DFT results

At the r²SCAN+rVV10 level, trimethoxy(propyl)silane adsorbed on amorphous MoO3 with 4.1 OH per nm² (a model of molybdenum's native oxide) (1.46 nm² cell) (remark: not checked against measurements; one patch of a glass that a learned potential made) shows a molecular E_ads, negative for exothermic adsorption of -1.10 eV.
According to rev-vdW-DF2//r²SCAN+rVV10, bis(ethylcyclopentadienyl)ruthenium adsorbed on a full inhibitor layer of 2,2,6,6-tetramethyl-3,5-heptanedione (enol) (bound by Hthd + NH2* → C11H19O2* + NH3; 1.7 per nm²) on a-Si3N4 with 4.3 NH2/nm² and 4.3 NH/nm² (1.16 nm² surface unit cell) (remark: not checked against measurements; one patch of a glass that a learned potential made; the slab has a lower form) has a molecular E_ads, negative for exothermic adsorption of -0.73 eV.
According to optB88-vdW//r²SCAN+rVV10, pentakis(dimethylamido)tantalum adsorbed on bare (110) face of tungsten (1.13 nm² surface unit cell) (remark: not checked against measurements; the adsorbed molecule has a nearly broken bond) has a molecular E_ads, negative for exothermic adsorption of -1.92 eV.
According to r²SCAN+rVV10, H2 adsorbed on amorphous HfO2 with 6.7 OH per nm², carrying the product of O-H* + RuCp2 → O-Ru(C5H5)* + CpH (1.19 nm² surface unit cell) (remark: not checked against measurements; one patch of a glass that a learned potential made; the reference surface relaxed to a lower form) has a molecular E_ads, negative for exothermic adsorption of -0.28 eV.
According to optB88-vdW//r²SCAN+rVV10, bis(ethylbenzene)molybdenum adsorbed on a full inhibitor layer of 3-hexyne (bound by hexyne → C6H9* + ½ H2; 3.3 per nm²), less one molecule per cell, on bare (110) face of molybdenum (1.54 nm² surface unit cell) (remark: not checked against measurements; a structure isn't fully relaxed) has a molecular E_ads, negative for exothermic adsorption of -1.05 eV.
At the rev-vdW-DF2//r²SCAN+rVV10 level, trimethylaluminium adsorbed on a full inhibitor layer of bis(dimethylamino)dimethylsilane (bound by SiMe2(NMe2)2 + H* → SiC4H12N* + C2H7N; 2.1 per nm²) on amorphous SiO2 with 4.1 OH per nm² (1.45 nm² cell) (remark: not checked against measurements; one patch of a glass that a learned potential made; the slab has a lower form) shows a molecular E_ads, negative for exothermic adsorption of -1.12 eV.
According to r²SCAN+rVV10, MoCl5 adsorbed on a full inhibitor layer of bis(dimethylamino)dimethylsilane (bound by SiMe2(NMe2)2 + H* → SiC4H12N* + C2H7N; 1.4 per nm²), less one molecule per cell, on Cu2O(100) surface bearing 5.6 bridging OH groups per nm², representing the native oxide of copper (1.43 nm² surface unit cell) (remark: not checked against measurements) has a molecular E_ads, negative for exothermic adsorption of -2.98 eV.
At the r²SCAN+rVV10 level, tetrakis(dimethylamido)zirconium adsorbed on bare (111) face of copper (0.88 nm² surface unit cell) (remark: crowded by its periodic images) shows a molecular E_ads, negative for exothermic adsorption of -2.07 eV.
At the optB88-vdW//r²SCAN+rVV10 level, TiCl4 adsorbed on TiN(111) ending in a complete oxygen layer at the would-be nitrogen sites, with every third O atom bonded to H (0.93 nm² surface unit cell) (remark: not checked against measurements) shows a molecular E_ads, negative for exothermic adsorption of -0.91 eV.
According to rev-vdW-DF2//r²SCAN+rVV10, Mo(CO)6 adsorbed on a full inhibitor layer of 2,2,6,6-tetramethyl-3,5-heptanedione (enol) (bound by Hthd + OH* → C11H19O2* + H2O; 1.8 per nm²) on amorphous Al2O3 with 7.2 OH per nm² (1.11 nm² cell) (remark: not checked against measurements; one patch of a glass that a learned potential made; the slab has a lower form) has a molecular E_ads, negative for exothermic adsorption of -0.33 eV.
According to r²SCAN+rVV10, (1-ethyl-1,4-cyclohexadiene)(ethylbenzene)ruthenium adsorbed on a full inhibitor layer of acetylacetone (enol) (bound by Hacac → C5H7O2* + ½ H2; 2.5 per nm²), less one molecule per cell, on bare Ru(0001) (1.57 nm² cell) (remark: not checked against measurements) has a molecular E_ads, negative for exothermic adsorption of -1.29 eV.
According to r²SCAN+rVV10, Si2H6 adsorbed on bare Si(100), with buckled dimers (p(2×2)) (1.18 nm² cell) has a molecular E_ads, negative for exothermic adsorption of -0.63 eV.
At the RPBE//r²SCAN+rVV10 level, bis(ethylbenzene)molybdenum adsorbed on bare (111) face of platinum (1.07 nm² surface unit cell) (remark: not checked against measurements; a structure isn't fully relaxed; crowded by its periodic images; its electronic state is in doubt; the adsorbed molecule has a nearly broken bond) shows a molecular E_ads, negative for exothermic adsorption of 0.65 eV.